1. PbHgTeSe (Cm): HSE06 hybrid DFT theoretical lowest direct band-gap energy E_dir 1.575 eV, hole conductivity effective mass (directional harmonic mean) 0.429 m_e
2. Na2InGaTe4 (I-42m): HSE06 hybrid DFT theoretical bandgap energy 1.24 eV
3. Sr2CuZnN (P4/mmm): DFT (PBEsol) atomic volume 21.0 Å3/atom
4. CaAg2GeS4 (I222): DFT (PBEsol) bulk modulus K 49 GPa